* AgBeCdInTe4 (space group #82): r²SCAN bulk modulus B 45 GPa
* Ti3Ta3C4N2 (space group P-3m1): r²SCAN bulk modulus B 307 GPa